Simulation summary

| crystal | space group | case | functional | remark | result |
|---|---|---|---|---|---|
| Mg2MnAs2O8 | P-1 | - | PBEsol | - | volume 12.4 Å³ per atom |
| Mn-Au-Ag compound MnAu$_{6}$Ag$_{2}$ | C2/m, no. 12 | -2.4% (100) biaxial strain | PET-OMat-S (machine-learned potential) | - | volume 17.3 Å³ per atom |
| LuNi5 | P6/mmm | - | LDA | - | density of states within about 0.2 eV of the Fermi level 1.226 states/eV per atom; spin polarisation near the Fermi level -5.66 %; largest spin moment on one atom 0.186 μB |
| titanium selenide Ti$_{2}$Se$_{3}$ | P2$_{1}$/m, no. 11 | - | r2SCAN | - | volume 20.6 Å³ per atom |
| ordered Ga$_{0.75}$Al$_{0.25}$Te$_{0.25}$Se$_{0.75}$ | P3m1, no. 156 | - | PET-OMAD-S+D3(BJ) (machine-learned potential) | - | shear modulus (Hill average) 21.16 GPa; Young's modulus (Hill average) 53.35 GPa; elastic constant C11 88.15 GPa; elastic constant C12 26.83 GPa; elastic constant C13 15.64 GPa; elastic constant C33 54.35 GPa |
| sodium cadmium indium sulfide NaCd$_{2}$InS$_{4}$ | Pmm2, no. 25 | - | r2SCAN | - | volume 26.2 Å³ per atom |
| NaLiMoO4 | I-4 | - | HSE06 | doubtful | hole mass (harmonic mean over directions) 7.073 m_e |
| Pb$_{2}$CdSSe$_{2}$ | I4mm, no. 107 | - | HSE06 | - | calculated smallest direct gap 1.364 eV |